Simulation summary

## cubic TiF3 (space group #221)
PBEsol+U results
magnetic moment: 0.3 μB/atom

## tetragonal RbMgAgTe2 (space group #119), under uniaxial strain of +0.5% in the [001] direction
GGA-PBEsol results
remark: without LO-TO splitting
highest-frequency Γ mode without LO–TO splitting: 254 1/cm

## tetragonal YScZn6 (space group #123)
HSE results
calculated Eg: 0.0 eV

## rhombohedral RbZn2BO3Br2 (space group #155)
GGA-PBEsol results
remark: without LO-TO splitting
highest-frequency Γ mode without LO–TO splitting: 1245 1/cm

## tetragonal Cs2IrClBr5 (space group #107)
GGA-PBEsol results
K0: 12 GPa

## Ag2HgSiS2Te2 (space group Fmm2)
PET-OMAD-S (machine-learned potential) results
enthalpy of formation: -0.2 eV per atom

## rhombohedral SrCaZrPbO6 (space group #146), +1.6% strain along the [1-100] axis, no transverse cell relaxation
GGA-PBEsol results
static dielectric constant ε0: 23

## orthorhombic YPd (space group #63)
WC results
DOS near EF (about ±0.2 eV): 0.672 states/eV per atom
average Fermi velocity: 4.913 10⁵ m/s

## tetragonal Fe2Pd3Au (space group #123)
EAM (force field) results
elastic modulus C44: 74.47 GPa
Poisson's ratio (Voigt–Reuss–Hill average): 0.381
longitudinal wave velocity of the polycrystalline aggregate: 4.318 km s⁻¹
polycrystalline shear wave velocity: 1.894 km s⁻¹
Debye temperature from elastic constants: 263.3 K

## BaAl2S4 (space group I422)
PET-OMAD-S (machine-learned potential) results
enthalpy of formation: -1.5 eV per atom

## tetragonal PbTiO3
r²SCAN results
lattice constant a: 3.842 Å
ρ_calc: 7.600 g/cm3
average nearest-neighbour interatomic distance: 1.982 Å
mean nearest-neighbour (NN) distance of lead for a coordination number of 8: 2.644 Å
experiment: a = 3.899, c = 4.153 Å (tetragonal perovskite, 298 K), density 7.9 g/cm³ (single crystal)

## trigonal In6PAs4Sb (space group #156)
GGA-PBEsol results
enthalpy of formation: -0.1 eV per atom